Compound & System & Functional & Remark & Electronic free energy relative to AbC AcB stacking with 3×10¹³ electrons per cm² [meV per unit cell] \\
\hline
180°-twisted SnSe2 bilayer shifted halfway from AbC AcB to AbC BaC stacking & stacking read from the bottom up, capitals denote anions, electrostatically doped in a symmetric double-gate geometry, carrier temperature 300 K, ions clamped & LDA & not checked against measurements & 26.03 \\